Calculated properties

crystal, space group, system, theory, remark, result
Fe2CoPd5, "P4/mmm, no. 123", -1.5% biaxial strain in the (100) plane, PET-OMat-S (machine-learned potential), -, strain energy 6.002 meV atom⁻¹; ⟨σ∥⟩ (tension positive) -4.523 GPa
alpha-Zr, P63/mmc, +0.5% uniaxial strain along [0001], EAM (force field), -, "strain energy 0.215 meV atom⁻¹; σ (uniaxial, tension positive) 0.592 GPa"
SiGe, "P-6m2, no. 187", -2% uniaxial strain along [11-20], PET-OMat-S (machine-learned potential), -, "strain energy 3.932 meV atom⁻¹; σ (uniaxial, tension positive) -2.848 GPa"
Si3Ge2Sn, P3m1, +2.25% uniaxial strain along [1-100], DFT-PBEsol, -, "strain energy 3.990 meV atom⁻¹; σ (uniaxial, tension positive) 2.578 GPa"
Cd6S3Se2Te, P31m, -1.5% uniaxial strain along [1-100], Stillinger-Weber (force field), -, "strain energy 1.668 meV atom⁻¹; σ (uniaxial, tension positive) -1.309 GPa"
GeSiN2O, "Cm, no. 8", -1.2% uniaxial strain along [001], PET-OMAD-S (machine-learned potential), -, "strain energy 1.533 meV atom⁻¹; σ (uniaxial, tension positive) -3.141 GPa"
Zr4CN3, "Cmmm, no. 65", "+2% uniaxial strain along [001], other dimensions held", DFT-PBE, doubtful, strain energy 6.385 meV atom⁻¹
Hf2ZrAl, "Pmm2, no. 25", -0.8% biaxial strain in the (010) plane, PET-MAD-S 1.6 (machine-learned potential), -, strain energy 1.693 meV atom⁻¹; ⟨σ∥⟩ (tension positive) -1.539 GPa
CoNiSi4, "R-3m, no. 166", -0.8% biaxial strain in the (0001) plane, GFN1-xTB (tight binding), -, strain energy 1.168 meV atom⁻¹; ⟨σ∥⟩ (tension positive) -1.647 GPa
In3GaTe2Se2, "F222, no. 22", -1% uniaxial strain along [001], DFT-PBEsol, -, "strain energy 0.516 meV atom⁻¹; σ (uniaxial, tension positive) -0.458 GPa"
PbGeTi2O6, "I4mm, no. 107", "-3% biaxial strain in the (001) plane, other dimensions held", PET-OMat-S (machine-learned potential), -, strain energy 20.66 meV atom⁻¹; ⟨σ∥⟩ (tension positive) -8.440 GPa
InS, -, "freestanding sheet, +1.6% uniaxial strain in its plane, at right angles to a shortest lattice vector, other dimensions held", DFT-PBE, -, strain energy 1.065 meV atom⁻¹; 2D uniaxial stress σ (positive in tension) 0.909 N/m
Cd6HgTe7, "R3m, no. 160", -1.5% uniaxial strain along [0001], DFT-PBE, -, "strain energy 1.220 meV atom⁻¹; σ (uniaxial, tension positive) -0.700 GPa"
TaP, "I41md, no. 109", +1.12% shear strain between [100] and [001], PET-OMAD-S (machine-learned potential), -, strain energy 0.623 meV atom⁻¹; τ 1.166 GPa
cubic double perovskite Sr2CrReO6, -, -1.2% biaxial strain in the (111) plane, SevenNet-0 (machine-learned potential), -, strain energy 2.500 meV atom⁻¹; ⟨σ∥⟩ (tension positive) -2.722 GPa
cubic KNbO3, -, +2.25% biaxial strain in the (001) plane, LAK, -, strain energy 16.34 meV atom⁻¹; ⟨σ∥⟩ (tension positive) 8.877 GPa
NdLaCo10, "Pmmm, no. 47", -0.5% biaxial strain in the (100) plane, MACE-MPA-0 (machine-learned potential), -, strain energy 0.368 meV atom⁻¹; ⟨σ∥⟩ (tension positive) -0.826 GPa
MoReS4, -, "sheet, +1.6% biaxial strain in its plane", DFT-PBE, -, strain energy 4.079 meV atom⁻¹; avg. in-plane σ2D (tension > 0) 1.115 N/m
Ge4Se3Te, Pm, "-3.6% biaxial strain in the (001) plane, other dimensions held", rev-vdW-DF2, -, strain energy 21.97 meV atom⁻¹; ⟨σ∥⟩ (tension positive) -4.215 GPa
cubic Mg2Sn, -, +1.5% shear strain between [001] and [110], PET-OMAD-S (machine-learned potential), -, strain energy 0.456 meV atom⁻¹; τ 0.376 GPa
Sr5Al9, "R-3m, no. 166", +2% biaxial strain in the (0001) plane, PET-OMAD-S (machine-learned potential), -, strain energy 5.794 meV atom⁻¹; ⟨σ∥⟩ (tension positive) 1.907 GPa
L12 PdCu3, Pm-3m, +2% biaxial strain in the (001) plane, MEAM (force field), -, strain energy 3.592 meV atom⁻¹; ⟨σ∥⟩ (tension positive) 2.279 GPa
NaMnAsO4, "Pnma, no. 62", +2.4% shear strain between [010] and [100], PET-OMat-S (machine-learned potential), not the ground state, strain energy 0.911 meV atom⁻¹; τ 0.906 GPa
Mn2FeNi, "P4/mmm, no. 123", "-2.25% uniaxial strain along [110], other dimensions held", MEAM (force field), -, "strain energy 5.161 meV atom⁻¹; σ (uniaxial, tension positive) -6.351 GPa"
CsRbBi2F8, "P2/m, no. 10", -0.5% biaxial strain in the (010) plane, CHGNet 0.3.0 (machine-learned potential), -, strain energy 0.172 meV atom⁻¹; ⟨σ∥⟩ (tension positive) -0.286 GPa
In4PAs3, "R3m, no. 160", +1.5% biaxial strain in the (0001) plane, DFT-PBEsol, -, strain energy 4.389 meV atom⁻¹; ⟨σ∥⟩ (tension positive) 1.690 GPa
2H-SiC, "P63mc, no. 186", +1.5% biaxial strain in the (0001) plane, DFT-r2SCAN, -, strain energy 8.239 meV atom⁻¹; ⟨σ∥⟩ (tension positive) 8.847 GPa
Al2CTe, "R3m, no. 160", +3% shear strain between [1-100] and [0001], PET-OMat-S (machine-learned potential), -, strain energy 0.988 meV atom⁻¹; τ 0.571 GPa
SiGe3, "P-4m2, no. 115", +2.4% biaxial strain in the (001) plane, DFT-PBE, -, strain energy 9.883 meV atom⁻¹; ⟨σ∥⟩ (tension positive) 2.716 GPa
Pb7SnS4Se4, "Cmmm, no. 65", -1% biaxial strain in the (100) plane, DFT-PBE, -, strain energy 1.766 meV atom⁻¹; ⟨σ∥⟩ (tension positive) -1.014 GPa
TiTaSiGe, "Pmm2, no. 25", "+1.6% biaxial strain in the (010) plane, other dimensions held", PET-OMAD-S (machine-learned potential), -, strain energy 7.064 meV atom⁻¹; ⟨σ∥⟩ (tension positive) 4.413 GPa
MgSiO3, "C2/m, no. 12", +1% biaxial strain in the (001) plane, MACE-MPA-0 (machine-learned potential), -, strain energy 1.288 meV atom⁻¹; ⟨σ∥⟩ (tension positive) 2.070 GPa